Computed values

Crystal, Space group, Functional, Remark, net spin moment [Bohr magnetons per atom]
tetragonal Sc9Bi5O5, P4/n, r2SCAN+rVV10, -, 0.0
monoclinic Cu16Zn8Sn7TaPTe7Se24, Cm, HSEsol, -, 0.0
orthorhombic Li3TlTiSe4, Pnma, r2SCAN+rVV10, -, 0.0
Pt3Au, P-3m1, DFT-r2SCAN, the magnetic order is undecided, 0.2
Sr4AcAsSe4, I4/mmm, r2SCAN+rVV10, -, 0.0
orthorhombic gallium oxide bromide, Pca21, HSE06+D3, -, 0.0
trigonal ordered In0.2Al0.8, P-3, DFT-r2SCAN, -, 0.0
orthorhombic LuMgAlO4, Pnma, DFT-HSE06, -, 0.0
cubic Mg9NiAg6, Pm-3m, DFT-r2SCAN, -, 0.0
orthorhombic CdZnSiO4, Pnma, DFT-r2SCAN, -, 0.0
orthorhombic Ta2W2C3, Pmc21, DFT-r2SCAN, -, 0.0
cubic Er2Pd2O7, Fd-3m, DFT-r2SCAN, 4f moments left out, 0.0
Na2Li2Ru7Ga2Al6, P4/nmm, r2SCAN+rVV10, -, 0.0
tetragonal SrRhGe3, I4mm, DFT-r2SCAN, -, 0.0
tetragonal La4GeSe3, I4/mmm, DFT-r2SCAN, -, 0.0
orthorhombic AlAmN2, Fdd2, DFT-r2SCAN, -, 1.5
trigonal Cs4NdH2S2, P-3m1, r2SCAN+U+rVV10, 4f moments left out, 0.0
orthorhombic PrScS3, Pnma, DFT-r2SCAN, 4f moments left out, 0.0
monoclinic CaAs2O6, C2/c, DFT-HSE06, -, 0.0
Li3Hg2Zn7In3S15, Cm, DFT-r2SCAN, -, 0.0
trigonal Y2RhPt5, P-3m1, DFT-r2SCAN, the magnetic order is undecided, 0.0
rhombohedral magnesium hafnate, R-3, HSE06+D3, -, 0.0
cubic Ti8N7, Fm-3m, DFT-r2SCAN, -, 0.0
tetragonal TiTaCo2SiP, P-4m2, r2SCAN+rVV10, -, 0.0